r2SCAN meta-GGA gives Ge2Rh2Sc (space group I4/mmm, #139) an electrons per atom (filled shells, Ge 4p) of 2.9 and a band centre from the Fermi level (filled shells, Ge 4p) of -4.12 eV.
r2SCAN meta-GGA gives La2Rh4ZnGa3 (space group P-4m2) an electrons per atom (filled shells, La 5d) of 2.0, a band centre from the Fermi level (filled shells, La 5d) of -2.73 eV, an electrons per atom (filled shells, La 4f) of 0.2, a band centre from the Fermi level (filled shells, La 4f) of -1.86 eV, an electrons per atom (filled shells, Rh 4d) of 8.5 and a band centre from the Fermi level (filled shells, Rh 4d) of -2.39 eV.
r2SCAN meta-GGA gives LiS4SbZr (space group Imma, #74) an electrons per atom (filled shells, Zr 4d) of 2.6, an electrons per atom (filled shells, Sb 5s) of 1.9, a band centre from the valence band top (filled shells, Sb 5s) of -8.30 eV, an electrons per atom (filled shells, Sb 5p) of 2.2, an electrons per atom (filled shells, S 3p) of 4.7 and a band centre from the valence band top (filled shells, S 3p) of -3.21 eV.
r2SCAN meta-GGA predicts that MgCuAgAu (space group F-43m) has an electrons per atom (filled shells, Cu 3d) of 9.8, a band centre from the Fermi level (filled shells, Cu 3d) of -2.53 eV, an electrons per atom (filled shells, Ag 4d) of 9.9, a band centre from the Fermi level (filled shells, Ag 4d) of -5.29 eV, an electrons per atom (filled shells, Au 5d) of 9.8 and a band centre from the Fermi level (filled shells, Au 5d) of -5.03 eV.
r2SCAN meta-GGA gives CuNi14Ti (space group P4/mmm, #123) an electrons per atom (filled shells, Ti 3d) of 3.0, a band centre from the Fermi level (filled shells, Ti 3d) of -2.88 eV, an electrons per atom (filled shells, Ni 3d) of 8.8, a band centre from the Fermi level (filled shells, Ni 3d) of -2.25 eV, an electrons per atom (filled shells, Cu 3d) of 9.7 and a band centre from the Fermi level (filled shells, Cu 3d) of -2.95 eV.
r2SCAN meta-GGA predicts that Ni12Sb3Sn (space group P4/mmm, #123) has an electrons per atom (filled shells, Ni 3d) of 8.9, a band centre from the Fermi level (filled shells, Ni 3d) of -2.05 eV, an electrons per atom (filled shells, Sn 5s) of 1.5, a band centre from the Fermi level (filled shells, Sn 5s) of -8.82 eV, an electrons per atom (filled shells, Sn 5p) of 3.0 and a band centre from the Fermi level (filled shells, Sn 5p) of -4.74 eV.
r2SCAN meta-GGA predicts that Ga5NbRh4 (space group P4/mmm, #123) has an electrons per atom (filled shells, Nb 4d) of 4.3, a band centre from the Fermi level (filled shells, Nb 4d) of -2.47 eV, an electrons per atom (filled shells, Rh 4d) of 8.4, a band centre from the Fermi level (filled shells, Rh 4d) of -3.19 eV, an electrons per atom (filled shells, Ga 4s) of 1.0 and a band centre from the Fermi level (filled shells, Ga 4s) of -8.06 eV.
r2SCAN meta-GGA predicts that CeCs3F7 (space group Cm, #8) has an electrons per atom (filled shells, F 2p) of 5.6 and a band centre from the valence band top (filled shells, F 2p) of -0.78 eV.
r2SCAN+rVV10 gives Cl3Cs3I4Sn2 (space group Imm2, #44) an electrons per atom (filled shells, Cs 5p) of 6.0, a band centre from the valence band top (filled shells, Cs 5p) of -8.94 eV, an electrons per atom (filled shells, Sn 5s) of 1.9, a band centre from the valence band top (filled shells, Sn 5s) of -6.06 eV, an electrons per atom (filled shells, Sn 5p) of 1.6 and an electrons per atom (filled shells, I 5p) of 5.5.
r2SCAN meta-GGA predicts that Al2BBiO6 (space group C2/c, #15) has an electrons per atom (filled shells, Bi 6s) of 1.9, a band centre from the valence band top (filled shells, Bi 6s) of -7.71 eV, an electrons per atom (filled shells, Bi 6p) of 1.2, a band centre from the valence band top (filled shells, Bi 6p) of -3.49 eV, an electrons per atom (filled shells, Al 3p) of 0.7 and a band centre from the valence band top (filled shells, Al 3p) of -3.87 eV.
r2SCAN+rVV10 predicts that C4H5CuN2S3 (space group P21/c, #14) has an electrons per atom (filled shells, H 1s) of 0.6, a band centre from the valence band top (filled shells, H 1s) of -6.80 eV, an electrons per atom (filled shells, S 3p) of 4.2 and a band centre from the valence band top (filled shells, S 3p) of -3.83 eV.
r2SCAN+rVV10 gives Bi2GeLa7N2 (space group I4/mmm, #139) an electrons per atom (filled shells, La 5d) of 1.9, a band centre from the Fermi level (filled shells, La 5d) of -2.16 eV, an electrons per atom (filled shells, La 4f) of 0.2, a band centre from the Fermi level (filled shells, La 4f) of -2.02 eV, an electrons per atom (filled shells, Ge 4s) of 1.4 and a band centre from the Fermi level (filled shells, Ge 4s) of -8.07 eV.
r2SCAN meta-GGA predicts that Lu2(CN2)3 (lutetium carbodiimide) (space group R32, #155) has an electrons per atom (filled shells, N 2p) of 3.9 and a band centre from the valence band top (filled shells, N 2p) of -3.31 eV.
r2SCAN meta-GGA predicts that HgSr (space group Pm-3m, #221) has an electrons per atom (filled shells, Hg 5d) of 10 and a band centre from the Fermi level (filled shells, Hg 5d) of -7.50 eV.
r2SCAN meta-GGA predicts that Mg2Sn9O13 (space group C2/m) has an electrons per atom (filled shells, Sn 5s) of 1.2, a band centre from the Fermi level (filled shells, Sn 5s) of -6.47 eV, an electrons per atom (filled shells, Sn 5p) of 1.3, a band centre from the Fermi level (filled shells, Sn 5p) of -4.57 eV, an electrons per atom (filled shells, O 2p) of 5.1 and a band centre from the Fermi level (filled shells, O 2p) of -4.62 eV.
r2SCAN meta-GGA predicts that Nb2O9Sr4 (space group P1, #1) has an electrons per atom (filled shells, Nb 4d) of 2.6, a band centre from the valence band top (filled shells, Nb 4d) of -3.71 eV, an electrons per atom (filled shells, O 2p) of 5.0 and a band centre from the valence band top (filled shells, O 2p) of -2.29 eV.
r2SCAN meta-GGA gives Au3Sc2Zn5 (space group Cmc21, #36) an electrons per atom (filled shells, Sc 3d) of 2.1, a band centre from the Fermi level (filled shells, Sc 3d) of -2.03 eV, an electrons per atom (filled shells, Au 5d) of 9.7, a band centre from the Fermi level (filled shells, Au 5d) of -5.28 eV, an electrons per atom (filled shells, Zn 3d) of 10 and a band centre from the Fermi level (filled shells, Zn 3d) of -7.58 eV.
r2SCAN meta-GGA predicts that AlNi2SbTi2 (space group I-42d, #122) has an electrons per atom (filled shells, Sb 5s) of 1.6, a band centre from the valence band top (filled shells, Sb 5s) of -10.08 eV, an electrons per atom (filled shells, Sb 5p) of 3.8 and a band centre from the valence band top (filled shells, Sb 5p) of -3.48 eV.
r2SCAN+rVV10 predicts that PbS6TaU (space group P-31c, #163) has an electrons per atom (filled shells, Pb 6s) of 1.9, a band centre from the valence band top (filled shells, Pb 6s) of -7.39 eV, an electrons per atom (filled shells, Pb 6p) of 1.4, an electrons per atom (filled shells, U 6d) of 2.6, an electrons per atom (filled shells, U 5f) of 2.8 and a band centre from the valence band top (filled shells, U 5f) of -1.32 eV.
r2SCAN meta-GGA gives Ir2RhSn2Y3Zn (space group Amm2, #38) an electrons per atom (filled shells, Y 4d) of 2.1, a band centre from the Fermi level (filled shells, Y 4d) of -2.63 eV, an electrons per atom (filled shells, Rh 4d) of 8.5, a band centre from the Fermi level (filled shells, Rh 4d) of -2.45 eV, an electrons per atom (filled shells, Ir 5d) of 8.2 and a band centre from the Fermi level (filled shells, Ir 5d) of -2.43 eV.
r2SCAN+rVV10 predicts that C8H20N2O2S (space group C2/c, #15) has an electrons per atom (filled shells, C 2p) of 3.1, a band centre from the valence band top (filled shells, C 2p) of -3.98 eV, an electrons per atom (filled shells, H 1s) of 0.7, a band centre from the valence band top (filled shells, H 1s) of -4.84 eV, an electrons per atom (filled shells, O 2p) of 4.8 and a band centre from the valence band top (filled shells, O 2p) of -3.23 eV.
r2SCAN meta-GGA gives CaP3Rh4 (space group P4/mmm, #123) an electrons per atom (filled shells, Rh 4d) of 8.3, a band centre from the Fermi level (filled shells, Rh 4d) of -3.52 eV, an electrons per atom (filled shells, P 3p) of 3.5 and a band centre from the Fermi level (filled shells, P 3p) of -5.63 eV.
r2SCAN meta-GGA predicts that BaPt2Sn (space group Pnma, #62) has an electrons per atom (filled shells, Ba 5p) of 6.0, a band centre from the Fermi level (filled shells, Ba 5p) of -13.52 eV, an electrons per atom (filled shells, Pt 5d) of 9.2, a band centre from the Fermi level (filled shells, Pt 5d) of -3.03 eV, an electrons per atom (filled shells, Sn 5s) of 1.5 and a band centre from the Fermi level (filled shells, Sn 5s) of -7.83 eV.
r2SCAN meta-GGA gives La2NiCuZn4 (space group Amm2) an electrons per atom (filled shells, La 5d) of 2.9, a band centre from the Fermi level (filled shells, La 5d) of -2.41 eV, an electrons per atom (filled shells, La 4f) of 0.2, a band centre from the Fermi level (filled shells, La 4f) of -1.53 eV, an electrons per atom (filled shells, Ni 3d) of 9.0 and a band centre from the Fermi level (filled shells, Ni 3d) of -1.87 eV.
r2SCAN+U predicts that Ba2Ir3NiO12 (space group C2/m, #12) has an electrons per atom (filled shells, Ba 5p) of 5.9, a band centre from the Fermi level (filled shells, Ba 5p) of -12.33 eV, an electrons per atom (filled shells, Ni 3d) of 8.0, a band centre from the Fermi level (filled shells, Ni 3d) of -3.84 eV, an electrons per atom (filled shells, Ir 5d) of 6.2 and a band centre from the Fermi level (filled shells, Ir 5d) of -4.53 eV.
r2SCAN+U gives BaMnO6U (space group P312, #149) an electrons per atom (filled shells, U 5f) of 2.4, a band centre from the valence band top (filled shells, U 5f) of -1.79 eV, an electrons per atom (filled shells, O 2p) of 4.8 and a band centre from the valence band top (filled shells, O 2p) of -2.26 eV.
r2SCAN+U+rVV10 predicts that Br6In2MnZn (space group P1, #1) has an electrons per atom (filled shells, Zn 3d) of 10, a band centre from the valence band top (filled shells, Zn 3d) of -6.16 eV, an electrons per atom (filled shells, Mn 3d) of 5.2, a band centre from the valence band top (filled shells, Mn 3d) of -3.33 eV, an electrons per atom (filled shells, In 5s) of 1.9 and a band centre from the valence band top (filled shells, In 5s) of -2.03 eV.
r2SCAN meta-GGA predicts that Cr4TaZr (space group F-43m, #216) has an electrons per atom (filled shells, Zr 4d) of 3.1, a band centre from the Fermi level (filled shells, Zr 4d) of -2.14 eV, an electrons per atom (filled shells, Ta 5d) of 3.9, a band centre from the Fermi level (filled shells, Ta 5d) of -2.09 eV, an electrons per atom (filled shells, Cr 3d) of 5.2 and a band centre from the Fermi level (filled shells, Cr 3d) of -1.90 eV.
r2SCAN meta-GGA predicts that Al4Na2O16Si4Sr (space group Iba2, #45) has an electrons per atom (filled shells, Al 3p) of 0.7, a band centre from the valence band top (filled shells, Al 3p) of -3.32 eV, an electrons per atom (filled shells, Si 3p) of 0.9, a band centre from the valence band top (filled shells, Si 3p) of -3.79 eV, an electrons per atom (filled shells, O 2p) of 5.2 and a band centre from the valence band top (filled shells, O 2p) of -2.18 eV.
r2SCAN meta-GGA predicts that Co4TaZn (space group F-43m, #216) has an electrons per atom (filled shells, Ta 5d) of 4.3, a band centre from the Fermi level (filled shells, Ta 5d) of -3.11 eV, an electrons per atom (filled shells, Co 3d) of 7.8, a band centre from the Fermi level (filled shells, Co 3d) of -2.80 eV, an electrons per atom (filled shells, Zn 3d) of 9.9 and a band centre from the Fermi level (filled shells, Zn 3d) of -7.59 eV.
r2SCAN+U+rVV10 predicts that C4H8K2N4NiO10 (space group P21/c, #14) has an electrons per atom (filled shells, O 2p) of 4.7, a band centre from the valence band top (filled shells, O 2p) of -4.87 eV, an electrons per atom (filled shells, N 2p) of 3.4, a band centre from the valence band top (filled shells, N 2p) of -5.45 eV, an electrons per atom (filled shells, H 1s) of 0.4 and a band centre from the valence band top (filled shells, H 1s) of -8.42 eV.
r2SCAN+U predicts that YFeW2O8 (space group P-1) has an electrons per atom (filled shells, Y 4d) of 1.1, a band centre from the valence band top (filled shells, Y 4d) of -5.61 eV, an electrons per atom (filled shells, Fe 3d) of 6.2, a band centre from the valence band top (filled shells, Fe 3d) of -4.21 eV, an electrons per atom (filled shells, W 5d) of 3.1 and a band centre from the valence band top (filled shells, W 5d) of -6.36 eV.